DFT results

PBEsol with spin–orbit coupling predicts that the calcium platinum silicide CaPtSi (space group P2$_{1}$3) has a plasma energy of 2.7 eV, a root mean square Fermi speed of 0.55 ×10⁶ m/s, a states of both spins at Fermi level of 0.19 per eV per atom, an electron phonon coupling lambda of 0.22, a transport electron phonon coupling of 0.21 and a phonon energy below which half of the transport coupling lies of 12 meV.

HSE06 with spin–orbit coupling gives HfZrSeS$_{5}$ (space group Pm) a undoped Seebeck coefficient (900 K) of -268 μV/K.